{"compound": "strontium bismuth oxide (Sr₂Bi₂O₅)", "space_group": "Pnma", "method": "r2SCAN meta-GGA", "highest polar longitudinal optical phonon frequency [cm-1]": 668}
{"compound": "V6O11", "space_group": "P-1", "method": "r2SCAN+U and HSE06", "highest polar longitudinal optical phonon frequency [cm-1]": 827}
{"compound": "Ba₃Sr₃As₄P₂", "space_group": "P6̄2m", "method": "r2SCAN and r2SCAN+rVV10", "highest polar longitudinal optical phonon frequency [cm-1]": 224}
{"compound": "strontium aluminum vanadium oxide (Sr₂AlVO₅)", "space_group": "Ima2", "method": "r2SCAN+U and HSE06", "highest polar longitudinal optical phonon frequency [cm-1]": 878}
{"compound": "silver nickel cobalt fluoride (AgNiCoF₆)", "space_group": "C2/c", "method": "r2SCAN+U and HSE06", "highest polar longitudinal optical phonon frequency [cm-1]": 555}
{"compound": "palladium gold fluoride (PdAuF₅)", "space_group": "P1̄", "method": "r2SCAN and HSE06", "highest polar longitudinal optical phonon frequency [cm-1]": 624}
{"compound": "yttrium bismuth sulfide (YBiS₃)", "space_group": "P2₁/m", "method": "r2SCAN and r2SCAN+rVV10", "highest polar longitudinal optical phonon frequency [cm-1]": 319}
{"compound": "trilayer nickelate La-438", "method": "PBEsol+U", "highest polar longitudinal optical phonon frequency [cm-1]": 578}
{"compound": "rhombohedral iron(III) sulphate", "method": "r2SCAN+U and HSE06", "highest polar longitudinal optical phonon frequency [cm-1]": 1276}
{"compound": "CsGa(SeO3)2", "space_group": "C2/m", "method": "r2SCAN meta-GGA", "highest polar longitudinal optical phonon frequency [cm-1]": 855}
{"compound": "BaTeF₆", "space_group": "Fdd2", "method": "r2SCAN meta-GGA", "highest polar longitudinal optical phonon frequency [cm-1]": 620}
{"compound": "iron thorium selenide (FeTh₂Se₅)", "space_group": "C2/c", "method": "r2SCAN and HSE06", "highest polar longitudinal optical phonon frequency [cm-1]": 228}
{"compound": "C₄H₆BCrF₅N₂", "space_group": "C2/c", "method": "r2SCAN+rVV10 and HSE06", "highest polar longitudinal optical phonon frequency [cm-1]": 3143}
{"compound": "AgAuS4", "space_group": "P2/c", "method": "r2SCAN meta-GGA", "highest polar longitudinal optical phonon frequency [cm-1]": 480}
{"compound": "indium gallium nitride (InGa₃N₄)", "space_group": "Cm", "method": "r2SCAN meta-GGA", "highest polar longitudinal optical phonon frequency [cm-1]": 715}
{"compound": "La₃CoWO₆S₃", "space_group": "P6₃/m", "method": "r2SCAN meta-GGA", "highest polar longitudinal optical phonon frequency [cm-1]": 635}